DFT results

When adsorbed CH3C(CH3)OH on Rh(111) is calculated with RPBE//rev-vdW-DF2 (remark: the same calculation in rev-vdW-DF2 missed its lab check), the ΔEf (vs. CH4(g), H2O(g), H2(g)) is 3.34 eV.
We ran r²SCAN on a Zn atom (bonded to 5 O; to 4 O without the defect; 3.95 Å from the defect) at interstitial H (charge -1; as a hydroxyl; nearest metals In at 2.6 Å, In at 2.6 Å, Zn at 2.7 Å, In at 2.7 Å and In at 2.9 Å) in amorphous indium-zinc oxide (1:1 In:Zn) (remark: such values missed their lab check; a learned potential made the glass; it may ionize in a larger cell; metals trap two of the electrons, and in HSE06 such forms are almost never as stable as charge +1) and found that its ⁶⁷Zn quadrupolar coupling constant C_Q is 10.7 MHz and its asymmetry ηQ of the quadrupole coupling tensor is 0.55.
When the CTB on (111) in gallium monophosphide (GaP) (space group F-43m) (periodic rotation twins 36 Å apart, stretched 3% perpendicular to the twin plane, work against the corresponding constant stress counted) is calculated with TASK on r2SCAN geometries (remark: not checked against measurements), the theoretical band gap of the unfaulted crystal is 2.317 eV.
We ran ωB97M-V//ωB97X-D3(BJ) on gaseous GeH(C2H4) (name: (ethylene)hydridogermanium) (remark: not checked against measurements) and found that its ionization energy (adiabatic) is 6.84 eV.
We ran ωB97M(2)//PBE0-D3(BJ) on the gas-phase reaction ZrCp(NMe2)3 + H2O → Zr(NMe2)3(OH) + CpH (remark: not checked against measurements) and found that its ΔrH(298 K) is 33.3 kJ mol⁻¹.
We ran B2GP-PLYP-D3(BJ)//ωB97X-D3(BJ) on gaseous MnF3 (name: manganese trifluoride) (remark: not checked against measurements; the double hybrid and the other functionals disagree; spin-contaminated; an electronic state is unsure) and found that its ionization energy without geometry relaxation is 13.66 eV.
When gaseous SnH2(NCMe) (name: (acetonitrile)dihydridotin) is calculated with binary-encounter-Bethe (BEB) theory on Hartree-Fock orbitals with an ωB97M-V threshold (remark: not checked against measurements), the total electron-impact ionization cross section at 50 eV is 11.5 Å², the total electron-impact ionization cross section at 70 eV is 11.6 Å², the total electron-impact ionization cross section at 100 eV is 10.8 Å², the total electron-impact ionization cross section at 200 eV is 8.13 Å², the total electron-impact ionization cross section at 500 eV is 4.61 Å² and the total electron-impact ionization cross section at 1000 eV is 2.76 Å².
When the gas-phase dissociative electron attachment e⁻ + ZnCl2(PMe3) → ZnCl(PMe3)⁻ (as loosely held pieces) + Cl is calculated with r2SCAN-D4//ωB97X-D3(BJ) (remark: not checked against measurements), the thermodynamic energy threshold E_thr at 0 K is 3.17 eV.
We ran HSE06 on r2SCAN geometries on an O atom (bonded to 1 In and 3 Zn; 3.40 Å from the defect) at interstitial H (charge -1; as a hydroxyl; nearest metals Zn at 2.5 Å, Zn at 2.6 Å, In at 2.7 Å, Ga at 3.0 Å and Zn at 3.0 Å) in amorphous In-Ga-Zn oxide (In:Ga:Zn = 1:3:6) (remark: such values missed their lab check; a learned potential made the glass; it may ionize in a larger cell; metals trap two of the electrons, and in HSE06 such forms are almost never as stable as charge +1; includes a lasting rearrangement of the glass) and found that its ¹⁷O quadrupole coupling constant (C_Q) is -2.77 MHz.
When the etch step H(g) → H (on its neighbour Ge), with none of the surface's bonds parted (the first reaction of H• near the Ge-Ge back bond of (*Ge)3GeCl) on Ge(111), with one Cl on each top Ge atom (1.25 nm² cell) is calculated with transition-state theory on HSE06-D3(BJ)//r2SCAN+rVV10 with a CCSD(T) cluster correction (remark: this method missed its lab check on barriers; a lower path may exist; another bond may react more easily; semilocal DFT tends to lower or remove radicals' barriers; the saddle may be that of another motion), the log10 of the rate of passing over the activation barrier in s⁻¹ per available site, gas reactant at 1 Torr, 25 °C is 1.9, the log10 of the rate of passing over the activation barrier in s⁻¹ per available site, gas reactant at 1 Torr, 250 °C is 3.3 and the log10 of the rate of passing over the activation barrier in s⁻¹ per available site, gas reactant at 1 Torr, 600 °C is 4.1.
When splitting of Al(C2H5)Cl* into AlCl* + C2H5* on the mixed aluminum/iridium-terminated IrAl(110) surface is calculated with r2SCAN+rVV10//rev-vdW-DF2 (remark: this method puts whole depositions too far uphill), the reaction energy for separately adsorbed reactants and products is -0.29 eV.
When the gas-phase reaction WCp2H2 + H2O → WCpH2(OH) + CpH is calculated with transition-state theory on PBE0-D3(BJ) (remark: not checked against measurements; the barrier from the reactants' complex may be much higher), the log10 of the pseudo-first-order rate coefficient (s⁻¹) at 200 °C under 100 Pa of the co-reactant is -15.7, the log10 of the pseudo-first-order rate coefficient (s⁻¹) at 300 °C under 100 Pa of the co-reactant is -12.5 and the log10 of the pseudo-first-order rate coefficient (s⁻¹) at 400 °C under 100 Pa of the co-reactant is -10.3.
When MoCl5 adsorbed on a full inhibitor layer of butylphosphonic acid (bound by BuPO3H2 + OH* → PC4H10O3* + H2O; 1.4 per nm²) on OH-terminated a-WO3 (4.1 OH/nm²) as a model for tungsten native oxide (in-plane cell area 1.46 nm²) is calculated with transition-state theory on HSE06-D3(BJ)//r2SCAN+rVV10 (remark: not checked against measurements; one patch of a glass that a learned potential made; with estimated vibrations), the Arrhenius desorption activation energy of the intact molecule at 400 °C is 1.14 eV, the 250 °C rate constant for desorption as the intact molecule, as log10(k/s⁻¹) is 6.2, the 400 °C rate constant for desorption as the intact molecule, as log10(k/s⁻¹) is 8.7 and the 550 °C rate constant for desorption as the intact molecule, as log10(k/s⁻¹) is 10.3.
When the etch step (*Si)3Si(CH3) + HF(g) + H2O(g) → (*Si)2SiF(CH3) + *SiH + H2O(g) (HF breaking the Si-Si back bond, with H2O as the proton's relay) on CH3-Si(111) (every atop Si site bearing one CH3) (A_cell = 1.15 nm²) is calculated with rev-vdW-DF2//r2SCAN+rVV10 (remark: not checked against measurements), the coadsorption energy E_coads of both reactant molecules (negative = bound) is -0.63 eV, the ΔE_rxn with reactants and products at infinite separation is 0.17 eV, the reaction energy ΔEr (free reactants to adsorbed products, desorption excluded) is -0.04 eV and the desorption energy E_des of the volatile product is 0.21 eV.
We ran B2GP-PLYP-D3(BJ)//ωB97X-D3(BJ) on the gas-phase dissociative electron attachment e⁻ + TaF5(NMe3) → TaF4(NMe3) + F⁻ (remark: not checked against measurements) and found that its thermodynamic energy threshold E_thr at 0 K is 2.95 eV.
When the gas-phase dissociative electron attachment e⁻ + AsOI → AsI + O⁻ is calculated with CCSD(T)//ωB97X-D3(BJ) (remark: not checked against measurements), the thermodynamic energy threshold E_thr at 0 K is 3.63 eV.
When the reaction Al(CH3)3(g) + H* → Al(CH3)2* + CH4(g) (exchange with a surface group; the two bonds swap partners) at a surface Si atom at a step's edge on H-passivated 4H-SiC(000-1) surface with bilayer steps (in-plane supercell area 2.62 nm²) is calculated with RPBE//r2SCAN+rVV10 (remark: not checked against measurements), the activation barrier relative to the adsorbed state is 1.87 eV, the saddle-point energy relative to the separated reactants is 2.00 eV, the activation energy of the reverse reaction starting from the adsorbed products is 1.61 eV and the maximum uphill energy along the full pathway through desorption, from any state to any later one is 2.00 eV.
When gaseous Ru(NH2)3 (name: triamidoruthenium) is calculated with ωB97X-D3(BJ), the q_Hirshfeld(Ru) is 0.49 e, the sum of Hirshfeld atomic charges within each amido ligand is -0.16 e, the Hirshfeld Nα − Nβ for the Ru atom is 0.95 and the ρ_spin(Hirshfeld) per NH₂ ligand is 0.01.
When the (001) surface of IrSi (space group Pnma) (outer planes as cut: Si/Si/Ir/Ir at depths of 0.0/0.8/1.7/2.3 Å, axes: 5.6 × 3.3 × 6.3 Å) is calculated with RPBE//rev-vdW-DF2 (remark: not checked against measurements), the E_surf (at mid-range chemical potentials) is 2.17 J m⁻².
When the gas-phase reaction ZrF3(OH) → ZrF2(OH) + F is calculated with a collision-limit estimate on ωB97M(2)//PBE0-D3(BJ) (remark: not checked against measurements), the upper-limit estimate of log10(k∞ / s⁻¹) at T = 200 °C is -54.1, the upper-limit estimate of log10(k∞ / s⁻¹) at T = 300 °C is -41.7 and the upper-limit estimate of log10(k∞ / s⁻¹) at T = 400 °C is -33.0.
When the I detachment step Al(N(CH3)2)3I(ad) → Al(N(CH3)2)3(ad) + I(ad) on the Al-terminated theta-CuAl2(001) slab is calculated with rev-vdW-DF2, the stretched Al-I bond length in the TS geometry (bond breaking) is 2.83 angstrom, the TS imaginary mode frequency with a frozen slab (absolute value) is 36 cm^-1, the net Bader charge on the adsorbate in the activated complex is -1.09 e and the change in forward activation energy on including zero-point energy is -0.05 eV.
When wurtzite AlN with Zn on 33.3% of the cation sites and Ta on 16.7% of the cation sites (stress-free, one quasi-random Al24Zn16Ta8N48 cell, lowest unconstrained path found for polarization reversal in 48 formula units) is calculated with HSE06 on r2SCAN+rVV10 geometries (remark: not checked against measurements), the ferroelectric switching barrier is 31.8 meV per formula unit.
When a B-vacancy complex in cubic diamond (carbon) (minimum-energy geometry along the jump path) is calculated with r²SCAN (remark: the pair may not be bound; this method missed its lab check), the lowest principal elastic dipole moment at charge -2 and EF = Ev (positive sign: defect expands the lattice) is -14.4 eV, the middle eigenvalue of the elastic dipole tensor, charge state -2, EF at the valence band maximum (positive for lattice expansion) is 6.7 eV and the highest elastic dipole principal value for the defect with charge -2, Fermi level at the top of the valence band (expansion positive) is 17.0 eV.
We ran r2SCAN on r2SCAN+rVV10 geometries on a Si atom (bonded to 3 H and Si, and to N of the surface) of intact adsorbed Si2H6 on bare TiN(100) surface (adsorbed at a surface density of 0.86 × 10¹⁴ per cm²) and found that its atoms-in-molecules (AIM) charge on Si in the ground state is 2.15 e, its QTAIM charge of Si in the presence of the core hole, including the hole's charge is 1.02 e and its adsorbate's uptake of Bader electrons in response to core ionisation (overstates the charge transfer) is 0.83.